Simulation summary

compound, space group, theory, remark, result
intermetallic CaAg2Sn, "Pmmn, #59", PET-OMat-S (machine-learned potential), doubtful: it relaxed to a cell whose proportions differ from the given one's by over 8%, "Voigt–Reuss–Hill shear modulus 18.46 GPa; modulus of elasticity (Hill average) 48.62 GPa; polycrystalline Poisson's ratio ν (Hill average) 0.317; polycrystalline longitudinal sound velocity 3.208 km s⁻¹; speed of sound (shear waves, polycrystal) 1.660 km s⁻¹; Debye characteristic temperature from elastic data 194.0 K"
SrCaZrPbO6, "R3, #146", r²SCAN, -, Voigt–Reuss–Hill shear modulus 65.71 GPa; modulus of elasticity (Hill average) 170.1 GPa; elastic stiffness constant C11 253.1 GPa; elastic stiffness constant C12 118.2 GPa; elastic stiffness constant C13 88.00 GPa; elastic stiffness constant C33 177.7 GPa
ordered Cd0.6Hg0.4Te, "Imm2, #44", PBEsol, -, "Voigt–Reuss–Hill shear modulus 14.00 GPa; modulus of elasticity (Hill average) 37.75 GPa; polycrystalline Poisson's ratio ν (Hill average) 0.348; polycrystalline longitudinal sound velocity 3.005 km s⁻¹; speed of sound (shear waves, polycrystal) 1.450 km s⁻¹; Debye characteristic temperature from elastic data 149.3 K"
Ti2VSi2Ge, "Cmmm, #65", PET-MAD-S 1.6 (machine-learned potential), -, "Voigt–Reuss–Hill shear modulus 41.21 GPa; modulus of elasticity (Hill average) 112.0 GPa; polycrystalline Poisson's ratio ν (Hill average) 0.359; polycrystalline longitudinal sound velocity 5.946 km s⁻¹; speed of sound (shear waves, polycrystal) 2.785 km s⁻¹; Debye characteristic temperature from elastic data 384.1 K"
intermetallic FePd4Co3Pt, "Cm, #8", EAM (force field), -, Voigt–Reuss–Hill shear modulus 62.81 GPa; modulus of elasticity (Hill average) 170.7 GPa; highest Gamma-point phonon wavenumber of the calculated cell 245.4 1/cm; ΔE_mix vs. C2/m FePd4Pt4 and C2/m FePd4Co4 -19.08 meV atom⁻¹; polycrystalline Poisson's ratio ν (Hill average) 0.359; polycrystalline longitudinal sound velocity 4.904 km s⁻¹
Sr2OTe, "Cmcm, #63", PBEsol, -, "Voigt–Reuss–Hill shear modulus 22.21 GPa; modulus of elasticity (Hill average) 57.03 GPa; polycrystalline Poisson's ratio ν (Hill average) 0.284; polycrystalline longitudinal sound velocity 3.924 km s⁻¹; speed of sound (shear waves, polycrystal) 2.157 km s⁻¹; Debye characteristic temperature from elastic data 236.5 K"
Ga5N2P2As, "Imm2, #44", PET-MAD-S 1.6+D3(BJ) (machine-learned potential), -, "Voigt–Reuss–Hill shear modulus 63.87 GPa; modulus of elasticity (Hill average) 161.1 GPa; polycrystalline Poisson's ratio ν (Hill average) 0.261; H_V (empirical estimate) 9.645 GPa; polycrystalline longitudinal sound velocity 6.167 km s⁻¹; speed of sound (shear waves, polycrystal) 3.506 km s⁻¹"
Sr4MnRe3Si4, I-42m, PET-OMat-S (machine-learned potential), not the ground state, Voigt–Reuss–Hill shear modulus 15.66 GPa; modulus of elasticity (Hill average) 41.35 GPa; highest Gamma-point phonon wavenumber of the calculated cell 358.3 1/cm; ΔE_mix vs. P4/nmm SrMnSi and P4/nmm SrReSi -12.90 meV atom⁻¹; polycrystalline Poisson's ratio ν (Hill average) 0.320; polycrystalline longitudinal sound velocity 3.105 km s⁻¹
Cs3KAg2As2 (cesium potassium silver arsenide), "Pm, #6", r²SCAN, -, "Voigt–Reuss–Hill shear modulus 7.43 GPa; modulus of elasticity (Hill average) 19.69 GPa; polycrystalline Poisson's ratio ν (Hill average) 0.325; polycrystalline longitudinal sound velocity 2.468 km s⁻¹; speed of sound (shear waves, polycrystal) 1.256 km s⁻¹; Debye characteristic temperature from elastic data 127.6 K"
Ti6GaN (titanium gallium nitride), "R-3, #148", PET-MAD-S 1.6 (machine-learned potential), -, Voigt–Reuss–Hill shear modulus 44.16 GPa; modulus of elasticity (Hill average) 118.2 GPa; elastic stiffness constant C11 201.7 GPa; elastic stiffness constant C12 97.06 GPa; elastic stiffness constant C13 69.60 GPa; elastic stiffness constant C33 219.7 GPa
wolframite-type GaNbO4, -, PBEsol, -, "Voigt–Reuss–Hill shear modulus 78.54 GPa; modulus of elasticity (Hill average) 208.9 GPa; polycrystalline Poisson's ratio ν (Hill average) 0.330; polycrystalline longitudinal sound velocity 7.226 km s⁻¹; speed of sound (shear waves, polycrystal) 3.641 km s⁻¹"
Rb2PdH4 (rubidium palladium hydride), "P42/mnm, #136", PBEsol, -, Voigt–Reuss–Hill shear modulus 6.68 GPa; modulus of elasticity (Hill average) 17.43 GPa; elastic stiffness constant C11 25.85 GPa; elastic stiffness constant C12 11.55 GPa; elastic stiffness constant C13 9.40 GPa; elastic stiffness constant C33 21.84 GPa
Ta3Nb2Ge (tantalum niobium germanide), "Cmmm, #65", PET-OMat-S (machine-learned potential), -, Voigt–Reuss–Hill shear modulus 53.67 GPa; modulus of elasticity (Hill average) 146.1 GPa; highest Gamma-point phonon wavenumber of the calculated cell 213.5 1/cm; ΔE_mix vs. Cmmm Nb5Ge and Cmmm Ta5Ge 0.783 meV atom⁻¹; polycrystalline Poisson's ratio ν (Hill average) 0.361; polycrystalline longitudinal sound velocity 4.439 km s⁻¹
intermetallic Pt5Cu3, "R-3m, #166", PET-OMat-S (machine-learned potential), -, Voigt–Reuss–Hill shear modulus 72.78 GPa; modulus of elasticity (Hill average) 196.4 GPa; elastic stiffness constant C11 343.1 GPa; elastic stiffness constant C12 159.9 GPa; elastic stiffness constant C13 156.7 GPa; elastic stiffness constant C33 325.4 GPa
intermetallic ScPtAu, "I4mm, #107", HSE06, -, Voigt–Reuss–Hill shear modulus 46.71 GPa; modulus of elasticity (Hill average) 126.2 GPa; elastic stiffness constant C11 166.9 GPa; elastic stiffness constant C12 137.4 GPa; elastic stiffness constant C13 110.0 GPa; elastic stiffness constant C33 219.4 GPa
ordered InTe0.5Se0.5, "P-6m2, #187", SevenNet-0+D3(BJ) (machine-learned potential), -, Voigt–Reuss–Hill shear modulus 9.19 GPa; modulus of elasticity (Hill average) 24.85 GPa; elastic stiffness constant C11 50.21 GPa; elastic stiffness constant C12 24.42 GPa; elastic stiffness constant C13 15.27 GPa; elastic stiffness constant C33 43.50 GPa